Computed values

NiCoMoSi6 [I4mm] (+3% (001) biaxial strain) was studied in PET-OMAD-S (machine-learned potential), where its total energy per atom referenced to zero strain equals 14.64 meV atom⁻¹ and its mean in-plane stress (negative in compression) equals 5.527 GPa. CsRbCd2F6 [Fm-3m] (+1% uniaxial strain along [111]) was studied in PET-OMat-S (machine-learned potential), where its total energy per atom referenced to zero strain equals 0.286 meV atom⁻¹ and its uniaxial normal stress (compression negative) equals 0.497 GPa. Within PBE+D3(BJ), α-CaF2 (+1% axial strain in the [001] direction) is found to have a total energy per atom referenced to zero strain of 0.546 meV atom⁻¹ and a uniaxial normal stress (compression negative) of 1.400 GPa. Within PET-OMAD-S (machine-learned potential), AlInB2Sb4 [Cm] (-3% (001) biaxial strain) is found to have a total energy per atom referenced to zero strain of 16.01 meV atom⁻¹ and a mean in-plane stress (negative in compression) of -3.576 GPa. Within PW91, NbAs [I4_1md] (-1% (110) biaxial strain) is found to have a total energy per atom referenced to zero strain of 4.402 meV atom⁻¹ and a mean in-plane stress (negative in compression) of -3.909 GPa. FeHfSr2O6 [Fm-3m] (-0.8% (001) biaxial strain) was studied in SevenNet-0 (machine-learned potential), where its total energy per atom referenced to zero strain equals -0.574 meV atom⁻¹ and its mean in-plane stress (negative in compression) equals 0.500 GPa. Within DFT-PBEsol, Ti3C2Ge [P6_3/mmc] (+0.8% (0001) biaxial strain) is found to have a total energy per atom referenced to zero strain of 1.416 meV atom⁻¹ and a mean in-plane stress (negative in compression) of 3.270 GPa. Within PBE+D3(BJ), PtZrS2Se2 [C2/m] (-1% (100) biaxial strain) is found to have a total energy per atom referenced to zero strain of 1.736 meV atom⁻¹ and a mean in-plane stress (negative in compression) of -1.228 GPa. Al8C3Si3 [Cm] (+1% (001) biaxial strain) was studied in PET-OMat-S (machine-learned potential), where its total energy per atom referenced to zero strain equals 1.823 meV atom⁻¹ and its mean in-plane stress (negative in compression) equals 1.798 GPa. Within SevenNet-0 (machine-learned potential), AlInO3 [R3c] (+1% (10-10) biaxial strain) is found to have a total energy per atom referenced to zero strain of 1.743 meV atom⁻¹ and a mean in-plane stress (negative in compression) of 2.623 GPa. AlGa3N4 [Pm] (-2% (001) biaxial strain) was studied in GFN1-xTB (tight binding), where its total energy per atom referenced to zero strain equals 6.540 meV atom⁻¹ and its mean in-plane stress (negative in compression) equals -4.192 GPa. Within PBE+D3(BJ), Cu2WS2Se2 [Fmm2] (+1.6% uniaxial strain along [010]) is found to have a total energy per atom referenced to zero strain of 1.038 meV atom⁻¹ and a uniaxial normal stress (compression negative) of 1.016 GPa. Within PET-MAD-S 1.6 (machine-learned potential), RuMnP2 [P2_1/m] (-1.5% (100) biaxial strain) is found to have a total energy per atom referenced to zero strain of 6.707 meV atom⁻¹ and a mean in-plane stress (negative in compression) of -5.891 GPa. rhombohedral Al4C3 [R-3m] (-1% uniaxial strain along [0001]) was studied in DFT-PBEsol, where its total energy per atom referenced to zero strain equals 1.278 meV atom⁻¹ and its uniaxial normal stress (compression negative) equals -3.607 GPa. Within MACE-MPA-0+D3(BJ) (machine-learned potential), TiSn2S5Se [P3m1] (+1.5% uniaxial strain along [0001]) is found to have a total energy per atom referenced to zero strain of 0.500 meV atom⁻¹ and a uniaxial normal stress (compression negative) of 0.483 GPa. Within SevenNet-0 (machine-learned potential), MoW3O12 [P4] (+2% axial strain in the [001] direction) is found to have a total energy per atom referenced to zero strain of 2.689 meV atom⁻¹ and a uniaxial normal stress (compression negative) of 2.767 GPa. Within PBE+D3(BJ), HgCdSe2 [R3m] (-1% (0001) biaxial strain) is found to have a total energy per atom referenced to zero strain of 1.543 meV atom⁻¹ and a mean in-plane stress (negative in compression) of -0.790 GPa. Within DFT (LDA), a sheet of Sb2SeTe2 (-0.8% biaxial strain in its plane) is found to have a total energy per atom referenced to zero strain of 1.055 meV atom⁻¹ and an avg. in-plane σ_2D (tension > 0) of -0.724 N/m. NiAl [R-3m] ((0001) in-plane biaxial strain of +4.5%, no out-of-plane cell relaxation) was studied in EAM (force field), where its total energy per atom referenced to zero strain equals 44.70 meV atom⁻¹ and its mean in-plane stress (negative in compression) equals 10.84 GPa. Within GFN1-xTB (tight binding), Ga5AlN6 [Cm] (-3.6% biaxial strain in the (001) plane, other dimensions held) is found to have a total energy per atom referenced to zero strain of 25.89 meV atom⁻¹ and a mean in-plane stress (negative in compression) of -9.715 GPa. Ti5CN4 [R-3m] ((11-20) in-plane biaxial strain of -3%, no out-of-plane cell relaxation) was studied in PET-OMat-S (machine-learned potential), where its total energy per atom referenced to zero strain equals 37.73 meV atom⁻¹ and its mean in-plane stress (negative in compression) equals -22.13 GPa. TiHfO4 [P2_1] (+2% axial strain in the [001] direction) was studied in PET-OMat-S (machine-learned potential), where its total energy per atom referenced to zero strain equals 3.412 meV atom⁻¹ and its uniaxial normal stress (compression negative) equals 5.037 GPa. Within PET-OMAD-S (machine-learned potential), In4NPAs2 [Cm] (+1.6% (001) biaxial strain) is found to have a total energy per atom referenced to zero strain of 3.717 meV atom⁻¹ and a mean in-plane stress (negative in compression) of 1.561 GPa. Within DFT (LDA), ZnMgO2 [R3m] (+2.4% (0001) biaxial strain) is found to have a total energy per atom referenced to zero strain of 10.78 meV atom⁻¹ and a mean in-plane stress (negative in compression) of 6.105 GPa.